First-principles data

compound  system  functional  bond length from Ba to ammonia [Å]  bond length from Ba to hydroxide [Å]  shortest bond length from Ba to water [Å]  longest bond length from Ba to water [Å]
aqueous [Ba(NH<sub>3</sub>)(OH)(H<sub>2</sub>O)<sub>6</sub>]⁺ ion  distorted dodecahedral, singlet  B3LYP-D4/C-PCM with no outer waters  2.920  2.659  2.825  3.023